gaseous TiH(OiPr)3 / PBE0-D3(BJ) / electric dipole moment: 3.16 D / energy of the highest-lying occupied molecular orbital: -7.63 eV / calculated E_gap (HOMO-LUMO): 7.00 eV / zero-point vibrational energy (ZPVE): 791.2 kJ mol⁻¹ / standard entropy S° at 298 K: 595 J/(mol K) / strongest infrared absorption peak, harmonic wavenumber: 1176 cm^-1
w-AlN with 12.5% of the cation sites occupied by Mg and 12.5% by Zr (dopants filling adjacent c-planes in sequence), unstrained single-domain Al36Mg6Zr6N48 supercell / DFT-LDA (remark: the same calculation in r2SCAN+rVV10 missed its lab check) / piezo coefficient d33: 7.2 pm/V / piezo coefficient d31: -3.0 pm/V / piezo coefficient d15: -7.2 pm/V / d33,f piezo coefficient of a clamped thin film (c-axis direction): 4.80 pm/V
monoclinic Ga2O3, Ge–H complex (Ge_Ga–H_i), charge 0, at a 4-fold site of Ga, C1 symmetry, local vibrational mode: the 3rd highest of 3, a bend or wag of H across its bonds to Ge and Ga / r2SCAN meta-GGA / harmonic frequency ω: 1123 cm^-1
oxygen interstitial in an asymmetric Σ27 CSL boundary of fcc rhodium, misorientation angle 35.4°, boundary planes (1 -4 1)/(-11 -4 5), MLIP stability rank 18/146 (rank 1 most stable), solute coverage 1.09 atoms/nm² / r2SCAN meta-GGA (remark: not checked against measurements) / segregation energy relative to the most stable bulk Rh site (negative = bound): -1.45 eV
Ru (P63/mmc), Ga on Ru's site at the prismatic ⟨a⟩ edge dislocation, Burgers vector 1/3⟨11-20⟩, line along [0001], glide plane (1-100), one defect per 8.5 Å of line / RPBE on PBEsol geometries (remark: the same calculation in r2SCAN missed its lab check in other metals) / Eb to the dislocation, positive if attractive: 1.08 eV
SiI2CH2CHCH2 on the Ni/Si-terminated (111) surface of NiSi / RPBE//rev-vdW-DF2 (remark: the same calculation in rev-vdW-DF2 missed its lab check) / E_f (vs. CH4(g), SiH4(g), HI(g), H2(g)): 0.88 eV
Pca2₁ Hf0.5Zr0.5O2 with 6.25% Gd on cation sites, compensated by vacancies on 1.56% of O sites, Hf15Zr15Gd2O63 SQS (one configuration), (001) film strained biaxially by +1%, collective polarization reversal with role reversal of polar and spacer layers / r2SCAN meta-GGA (remark: not checked against measurements) / ferroelectric switching energy barrier: 25.5 meV per formula unit / energy of the switched state referenced to the as-built state, dopants staying on the same sites: 13.9 meV per formula unit / c-axis spontaneous polarization, half the polarization change on switching: 42.4 μC/cm2
amorphous In2O3 with one added Al atom, q = +3, midgap Fermi level, mean over the most stable site in each supercell / PBEsol on r2SCAN geometries (remark: not checked against measurements; a learned potential made the glass) / solution energy with respect to elemental bulk Al: -7.38 eV / dissolution energy with respect to a free Al atom: -11.19 eV
gaseous LaMe2(OH), name: hydroxodimethyllanthanum / B2GP-PLYP-D3(BJ)//ωB97X-D3(BJ) (remark: not checked against measurements) / vertical ionisation energy (VIE): 7.89 eV / AIE: 7.07 eV / E(neutral) − E(anion) with both at the neutral equilibrium geometry: 0.54 eV / electron affinity E(optimized neutral) − E(optimized anion): 0.61 eV / anion VDE: 0.66 eV
Si DB with three Si nearest neighbours near the interface of Si(001)/SiO2/HfO2, 0.4 Å into the Si from interface 1, the upper (001) face of Si against SiO2, total charge +1, reaction: Si-H → bare Si + H in a nearby bond / r2SCAN meta-GGA (remark: one path at one site in one model; the same calculation in HSE06 missed its lab check) / energy of the transition state relative to the neutral passivated site alone and a hole at the valence edge of Si: 2.40 eV
an isolated pair of neutral Ge and Zr atoms, lowest electronic state found / scalar-relativistic r2SCAN / energy difference ΔE between the second-lowest and lowest electronic configurations found at a separation of 1.1 Å: 0.72 eV / energy difference ΔE between the second-lowest and lowest electronic configurations found at a separation of 1.2 Å: 0.18 eV / energy difference ΔE between the second-lowest and lowest electronic configurations found at a separation of 1.3 Å: 0.22 eV / energy difference ΔE between the second-lowest and lowest electronic configurations found at a separation of 1.4 Å: 0.20 eV / energy difference ΔE between the second-lowest and lowest electronic configurations found at a separation of 1.5 Å: 0.13 eV / energy difference ΔE between the second-lowest and lowest electronic configurations found at a separation of 1.6 Å: 0.06 eV
surface step SiCl2OC(CH3)(CHC(CH3)(O))* → SiClOC(CH3)(CHC(CH3)(O))* + Cl* on the Si-terminated NiSi2(111) surface / harmonic transition-state theory on RPBE//rev-vdW-DF2 / log10 of the rate constant of the forward reaction in s⁻¹ at 200 °C: 4.8 / log10 of the rate constant of the forward reaction in s⁻¹ at 300 °C: 6.2 / log10 of the rate constant of the forward reaction in s⁻¹ at 400 °C: 7.1 / log10(k_rev/s⁻¹) at 300 °C, per site at unit coverages: 5.5
gas-phase reaction AsCl2(NEt2) → AsCl2 + NEt2 / a collision-limit estimate on CCSD(T)//PBE0-D3(BJ) (remark: not checked against measurements) / maximum possible log10 k∞ at 200 °C, k∞ in s⁻¹: -8.1 / maximum possible log10 k∞ at 300 °C, k∞ in s⁻¹: -3.3 / maximum possible log10 k∞ at 400 °C, k∞ in s⁻¹: 0.1
one F atom replacing one O atom in amorphous In-Zn oxide (In:Zn atomic ratio 1:5), site: O, original first shell: 3 Zn at 2.02/2.04/2.05 Å + 1 In at 2.30 Å / HISS (remark: a learned potential made the glass; not checked against measurements; one site in one model) / reaction energy ΔE for V_O (charge 0) + ½F2 → filled site (charge +1) with EF at the conduction band minimum (negative if favourable): -4.87 eV / reaction energy ΔE for V_O (charge +2) + ½F2 → filled site (charge +1) with EF at the conduction band minimum (negative if favourable): -5.20 eV
a free-standing (001) film of 6 cation layers cut from monoclinic (P21/c) ZrO2, at +1.5% biaxial strain, bare / HSE06 on r2SCAN+rVV10 geometries (remark: this method missed its lab check; the k-mesh can miss a band edge) / ionization energy from the bulk VBM averaged over both surfaces: 8.20 eV
AlN (wurtzite), Zn content 16.7% and Si content 16.7% of cation sites, (0001) film, biaxial strain ε = +1%, one Al32Zn8Si8N48 quasirandom cell, no domain walls / r2SCAN+rVV10 (remark: not checked against measurements) / piezoelectric tensor component e33: 1.37 C/m² / piezoelectric tensor component e31: -0.45 C/m² / piezoelectric tensor component e15: -0.25 C/m² / e31,f: -0.84 C/m²
wurtzite-type ZnO containing Y at 8.33% of cation sites and charge-balancing cation vacancies at 4.17% of cation sites, fully relaxed, single Zn42Y4O48 SQS, single domain / r2SCAN meta-GGA (remark: not checked against measurements; functionals disagree widely) / piezoelectric tensor component e33: 0.95 C/m²
first transition state in the aqueous oxidation of the Si-Si bond of Si(SiH3)F2-SiH3 (a cluster model of silicon) by H2O2 with HF, 3 further explicit waters, etchant at 1 mol/L, its parts already together, multistep oxidation; at this point: Si-O forms and H transfer / B3LYP-D4/C-PCM / Si–Si(leaving group) distance: 2.354 Å / magnitude of the imaginary vibrational frequency: 474 cm^-1 / forming Si–O bond distance: 2.011 Å / angle of the bond being formed to the leaving-group bond: 89 deg
atomic H adsorbed on bare cubic TaN(100), distorted, 0.65 adsorbates per nm² / vdW-DF2 (remark: distant slab atoms move, so it may depend on the cell's size; the thin slab distorts; the surface is metastable, as it has a lower form) / shortest interfacial H-Ta bond, adsorbate H to substrate Ta: 1.79 Å
N dangling bond bonded to three Ga, close to the interface of Si3N4 on polar GaN faces, 0.8 Å into the GaN from interface 2, the N face, (000-1), of GaN against Si3N4, total charge 0, reaction: N• + H2 → N-H + H / r2SCAN + harmonic transition-state theory (remark: one path at one site in one model; the released atom ends up bonded, not free; the reactants have a lower arrangement; only H's modes are counted; no tunnelling; not checked against measurements) / ratio of forward rate constants for H and D, kf(H)/kf(D), at 125 °C: 2.6 / ratio of forward rate constants for H and D, kf(H)/kf(D), at 400 °C: 2.0
gas-phase dissociation W(CO)4(NCMe)⁻ → W(CO)4⁻ + MeCN, NCMe: acetonitrile / ωB97M-V//ωB97X-D3(BJ) (remark: not checked against measurements) / ΔE_diss(0 K): 0.82 eV
bromellite (BeO), As incorporated on the Be sublattice (As_Be) / r2SCAN with HSE06 band edges (remark: such peaks were too low in GaN) / PL peak position for radiative hole capture by the 0 charge state: 3.69 eV
anatase TiO2, Li in an interstitial position (Li_i), most stable configuration on the diffusion path / DFT (PBEsol) (remark: not checked against measurements) / relaxation volume ΔV_rel of the +1 charge state, Fermi energy at the valence band edge: 3.1 Å3 / V_rel (q = +1, EF = CBM): 1.9 Å3
NH3 adsorbed on amorphous Si3N4 with 4.3 NH2 and 4.3 NH per nm², associative (non-dissociative) adsorption at 0.86 nm⁻² / RPA@PBEsol//r2SCAN+rVV10 (remark: not checked against measurements; one small patch, and a learned potential made the glass; the surface is metastable, as it has a lower form) / binding energy to the surface (negative if bound): -0.44 eV
the reaction HF* → F* + H* on Si-terminated Mo3Si(110) / harmonic transition-state theory on r2SCAN+rVV10//rev-vdW-DF2 (remark: the same calculation in rev-vdW-DF2 missed its lab check on barriers) / log10 of the rate constant of the forward reaction in s⁻¹ at 200 °C: 8.7 / log10 of the rate constant of the forward reaction in s⁻¹ at 300 °C: 9.2 / log10 of the rate constant of the forward reaction in s⁻¹ at 400 °C: 9.6 / log10(k_rev/s⁻¹) at 300 °C, per site at unit coverages: 0.8 / log₁₀ of the surface reaction probability per collision from the gas phase at 300 °C: -2.3
cubic Al (Fm-3m, cubic), complex of substitutional Ti_Al with off-centre F_Al, 108-site supercell, pair separation 3.61 Å, lattice-site separation 4.88 Å, 2 common host neighbors, F coordinated by 3 Al / PBEsol on rescaled r2SCAN geometries (remark: the same calculation in r2SCAN missed its lab check on indium's pairs in Cu and Ag; takes r2SCAN's k-mesh correction, which is too large for this functional; may include binding to the vacancy beside F; the interaction reaches far, so further shells and periodic images may matter; may not be converged with the k-mesh) / pair binding energy (positive when binding is favorable): 0.090 eV
an isolated pair of neutral Al and Rh atoms, lowest electronic state found, classical scattering by the repulsive part of the potential, Rh striking Al at rest, by laboratory energy / scalar-relativistic r2SCAN (remark: not checked against measurements) / nuclear stopping cross section per target atom at a projectile energy of 481 eV: 564 eV Å² / nuclear stopping cross section per target atom at a projectile energy of 1444 eV: 1040 eV Å² / nuclear stopping cross section per target atom at a projectile energy of 4814 eV: 1720 eV Å² / nuclear stopping cross section per target atom at a projectile energy of 14442 eV: 2480 eV Å²
amorphous InGaZnO4 generated with a cooling rate of 3 K/ps, O atom (bonded to 1 In, 1 Ga and 1 Zn; 3.89 Å from the defect) at an O vacancy holding one H (charge +1; as H on metal; the missing O was bonded to 2 Ga and 1 Zn; nearest metals Ga at 1.7 Å, Zn at 1.8 Å, Ga at 2.1 Å, Zn at 3.6 Å and In at 3.6 Å) / r2SCAN meta-GGA (remark: not checked against measurements; a learned potential made the glass; includes a lasting rearrangement of the glass; without the cell's charged background, about 0.2 eV higher per unit of positive charge; with the core hole its sign may differ) / initial-state ΔBE(O 1s) vs. the O mean in the defect-free film: -0.10 eV / initial-state ΔBE(O 1s) vs. the same atom without the defect: -0.14 eV
bare W(110), surface W atom (bonded to 10 W, and to N of the adsorbate; 0.1 Å above the adsorbate-free surface's top heavy atom; one of 2 alike) beside intact adsorbed 1,2,4-triazole, coverage 0.88 per nm² / r2SCAN+rVV10 / minimum W–W bond length: 2.71 Å / longest W-W bond distance: 3.21 Å / r(W_surf–N_ads): 2.15 Å
amorphous In-Ga-Zn oxide (In:Ga:Zn = 1:1:4), Zn atom (bonded to 4 O; 2.89 Å from the defect) at interstitial H (charge -1; as H on metal; nearest metals Ga at 1.6 Å, Zn at 2.6 Å, Zn at 2.9 Å, Zn at 3.0 Å and Zn at 3.0 Å) / r2SCAN meta-GGA (remark: not checked against measurements; a learned potential made the glass; usually not the lowest form at this charge; without the cell's charged background, about 0.2 eV higher per unit of positive charge; with the core hole its sign may differ) / initial-state ΔBE(Zn 1s) vs. the Zn mean in the defect-free film: 0.35 eV / initial-state ΔBE(Zn 1s) vs. the same atom without the defect: 0.20 eV
gas-phase dissociative electron attachment e⁻ + AlMe2(NH2) → AlMe(NH2) + CH3⁻ / ωB97M-V//ωB97X-D3(BJ) (remark: not checked against measurements) / thermodynamic threshold (T = 0 K): 3.64 eV
InP, diffusion of the Sn_In-V_In complex, path: the lowest for long-range travel, charge -2 / r2SCAN meta-GGA (remark: it may have changed its form; this method missed its lab check) / lowest migration barrier over all orientations under +2% biaxial strain in the (001) plane: 1.806 eV